## MoReS₈V₂, freestanding sheet
GGA-PBE results
alloy formation energy referenced to the corresponding Mo₃ReS₈ and V₃ReS₈ sheets: -30.80 meV atom⁻¹